According to TM, an isolated sheet of VPtSe3Te [No. 6] (number of layers: 1) has a density of states within about 0.2 eV of the Fermi level of 0.263 states/eV per atom, a spin polarisation near the Fermi level of 71.68 % and a largest spin moment on one atom of 1.171 μB.